Ca2Pt4ZnAl3 in P-4m2 | DFT-r2SCAN | average net Bader charge per Ca atom: 1.45 e | average net Bader charge per Pt atom: -2.20 e | average net Bader charge per Zn atom: 0.32 e | average net Bader charge per Al atom: 1.86 e